{"formula": "OH-terminated β-Ga2O3(010) with 5.8 terminal and 5.8 bridging hydroxyls per nm²", "case": "surface Ga atom (bonded to 5 O, and to O of the adsorbate; 1.7 Å below the adsorbate-free surface's top heavy atom) beside the adsorbed product of the step O-ZnEt* + H2O → O-Zn(OH)* + C2H6 (earlier: ZnEt2 binds at O-H and loses Et as C2H6), 0.73 nm⁻² coverage", "xc": "r²SCAN+rVV10", "remark": "the product may have lower forms", "shortest Ga-O bond distance [Å]": 1.92, "max. Ga-O bond distance [Å]": 2.09, "r(Ga_surf–O_ads) [Å]": 2.05}